Task: estimate the r²SCAN result for the (100) surface of SrAuGa2Sn (Imm2) (8.7 Å film) (remark: doubtful).
Answer: D(E) averaged from about 0.2 eV below to about 0.2 eV above EF 0.487 states/eV per atom

Q: What does r²SCAN+SOC give for the (11-20) surface of Ag2GaSc4Zn (R-3m) (thickness t = 7.1 Å)?
A: The D(E) averaged from about 0.2 eV below to about 0.2 eV above EF is 0.900 states/eV per atom.

Q: What does HSE give for the (10-11) surface of W4Ni9 (R-3m) (11.8 Å film)?
A: The D(E) averaged from about 0.2 eV below to about 0.2 eV above EF is 0.611 states/eV per atom.

Task: estimate the r²SCAN result for the (100) surface of Co3PdNi3 (I4mm) (5.0 Å film).
Answer: D(E) averaged from about 0.2 eV below to about 0.2 eV above EF 0.852 states/eV per atom, spin polarization near the Fermi level -69.68 % and highest spin magnetic moment among all atomic sites 2.118 μ_B

Task: estimate the HSE result for a thin film exposing the (101) face of HfPt2 (t_film ≈ 13 Å, surface ∥ parent {301}_tet, Pd replacing the outermost Pt).
Answer: D(E) averaged from about 0.2 eV below to about 0.2 eV above EF 0.316 states/eV per atom

Task: estimate the DFT-LDA result for a thin film exposing the (001) face of Ag4Se5Sn (~8 Å thick).
Answer: D(E) averaged from about 0.2 eV below to about 0.2 eV above EF 0.550 states/eV per atom

Task: estimate the HSE03 result for the (10-10) surface of Bi2La3Se (P-3m1) (thickness t = 15.7 Å).
Answer: D(E) averaged from about 0.2 eV below to about 0.2 eV above EF 0.377 states/eV per atom

Task: estimate the r²SCAN result for C2CrMo3N2 (P3m1).
Answer: D(E) averaged from about 0.2 eV below to about 0.2 eV above EF 0.359 states/eV per atom

Q: What does HISS give for the (001) surface of CoFeNi3 (Cmcm) (thickness t = 3.5 Å) (remark: doubtful: the cells may be in different spin or electronic states, so their differences needn't come from the stated change)?
A: The D(E) averaged from about 0.2 eV below to about 0.2 eV above EF is 0.132 states/eV per atom, the spin polarization near the Fermi level is 57.22 % and the highest spin magnetic moment among all atomic sites is 3.392 μ_B.

Q: What does HSE give for Pd8Rh (I4/mmm)?
A: The D(E) averaged from about 0.2 eV below to about 0.2 eV above EF is 1.273 states/eV per atom.

Task: estimate the HISS result for Sc2Au4ZnGa (R-3m).
Answer: D(E) averaged from about 0.2 eV below to about 0.2 eV above EF 0.354 states/eV per atom

Task: estimate the TASK result for the (001) surface of HgCd2 (I4/mmm) (17.3 Å film) (remark: doubtful).
Answer: D(E) averaged from about 0.2 eV below to about 0.2 eV above EF 0.400 states/eV per atom